DFT results

Within LAK, LiYGa4 (P-6m2) (r2SCAN lattice parameters and atomic positions) is found to have a (ρ₀λ)_a, constant mean free path of 91.3 ×10⁻¹⁶ Ω m², a ρλ along the c axis at constant λ of 126 ×10⁻¹⁶ Ω m² and a ρλ product (constant mean free path, from the direction-averaged conductivity) of 101 ×10⁻¹⁶ Ω m².
Within HSE06 on r2SCAN geometries, an O atom (neighbours Ga at 1.84 Å (which has 3 O), Ga at 1.85 Å (4 O), Zn at 1.96 Å (4 O); 3.06 Å from the defect) at an O vacancy (charge +1; the missing O was bonded to 2 Ga and 2 Zn; nearest metals Ga at 1.9 Å, Zn at 2.4 Å, Zn at 2.4 Å, Ga at 2.7 Å and Ga at 3.5 Å) in amorphous In-Ga-Zn-O (In:Ga:Zn = 1:3:6) (remark: a learned potential made the glass; this form is never the stable one in HSE06) is found to have a Ns↑ − Ns↓ in the atom's PAW sphere of 0.005 electrons and a p spin population ρp inside the atom's PAW sphere of 0.067 electrons.
the reaction CH3CH* + O* → CH3C* + OH* on the Mo(111) surface was studied in rev-vdW-DF2 (remark: this method missed its lab check), where its activation energy Ea (reference: reactants adsorbed separately) equals 0.73 eV.
The Ir_i defect in beta-Si3N4 (total magnetic moment 0 μB for q = -1 and 1 μB for q = -2) was studied in DD-r2SCAN (remark: one charge is never the lowest (negative U)), where its (-/2-) CTL above the VBM equals 5.62 eV and its (-/2-) CTL below the CBM equals 1.33 eV.
Within r2SCAN + T-matrix and Boltzmann transport, the H_O defect in corundum (Al2O3) (orientationally averaged, 1×10²⁰ cm⁻³ defects in the -1 charge state, H displaced on relaxation into an interstitial–vacancy-like pair, without phonon–carrier scattering) (remark: this method missed its lab check on dopants that give free carriers; the defect's scattering is probably a little low) is found to have a κph at 300 K for a 20 nm phonon-boundary scattering length of 10.9 W m-1 K-1, a κph at 300 K for a 100 nm phonon-boundary scattering length of 17.1 W m-1 K-1 and a κph at 300 K for a 1000 nm phonon-boundary scattering length of 24.8 W m-1 K-1.
Within optB88-vdW//r2SCAN+rVV10, MoF6 adsorbed on a full inhibitor layer of bis(dimethylamino)dimethylsilane (bound by SiMe2(NMe2)2 + H* → SiC4H12N* + C2H7N; 2.1 per nm²) on a-SiO2 with an OH site density of 4.1 sites/nm² (supercell area of 1.45 nm²) (remark: not checked against measurements; one patch of a glass that a learned potential made; the slab has a lower form) is found to have a molecular E_ads, negative for exothermic adsorption of -0.82 eV.
Within HSE06 ΔSCF on r2SCAN+rVV10 geometries, a Xe atom (no bond to the surface) of reacted XeF2 (split into Xe (with no bond to the surface) and 2 × F (on Hf)) on HfO2 (amorphous, 6.7 surface OH per nm²) (adsorbate coverage of 0.84 per nm²) (remark: not checked against measurements; one small patch, and a learned potential made the glass; other products may be lower) is found to have a ΔEB(Xe 3d5/2) relative to Xe bound to 2 F in XeF2(g) of -5.23 eV.
Within rev-vdW-DF2, the reaction Ru(C2H5)* + O* → Ru(CH3CH)* + OH* on the Ru(10-15) surface (remark: this method puts whole depositions too far uphill) is found to have a ΔrE for separately adsorbed species of 0.12 eV.
gaseous CoO(OH) (name: hydroxooxocobalt) was studied in r2SCAN-D4//ωB97X-D3(BJ) (remark: the triplet is spin-contaminated, so the true gap may differ much), where its ΔE(quintet → triplet) excluding zero-point energy equals 0.82 eV.
Within RPBE//rev-vdW-DF2, the loss of the CH3CH(CH2)CH3 ligand from Al(CH3CH(CH2)CH3)Cl2* to form AlCl2* and CH3CH(CH2)CH3* on the Al-terminated (110) surface of Al3Ta (remark: this method puts whole depositions too far uphill) is found to have a ΔrE for separately adsorbed species of 0.42 eV.
an H interstitial near the interface of pseudomorphic Al0.5Ga0.5N with GaN(0001) (2.4 Å into the Al0.5Ga0.5N from interface 1, the Ga face, (0001), of GaN against Al0.5Ga0.5N, bonded to 1 N at charge +1, bonded to 2 Al + 1 Ga at charge -1) was studied in HISS (remark: one site in one model; one charge is only metastable; its depth differs with its charge; the same calculation in HSE06 missed its lab check), where its Fermi level position above the GaN VBM where the stable charge state changes between +1 and 0 equals 4.24 eV.
An O atom (bonded to 3 In and 1 Zn; 2.76 Å from the defect) at an O vacancy (charge 0; the missing O was bonded to 2 In and 1 Zn; nearest metals Zn at 1.7 Å, In at 1.9 Å, In at 2.1 Å, In at 3.3 Å and Zn at 3.5 Å) in amorphous In-Ga-Zn oxide (In:Ga:Zn = 2:1:3) was studied in HSE06 on r2SCAN geometries (remark: such values missed their lab check; a learned potential made the glass; it may ionize in a larger cell), where its ¹⁷O quadrupole coupling constant (C_Q) equals 2.33 MHz.